DFT results

[GGA-PBEsol] cubic antiperovskite Ca3SbN, +1% uniaxial deformation along [110]: lowest optical phonon at the zone centre (negative if imaginary) = 102.7 cm⁻¹
[GGA-PBE] W2Se3S, 2D sheet, both in-plane lattice constants changed by +0.5%: hole mass (harmonic mean over directions) = 0.434 m_e, energy relative to the unstrained cell = 0.667 meV/atom, mean in-plane stress, positive in tension = 0.740 N/m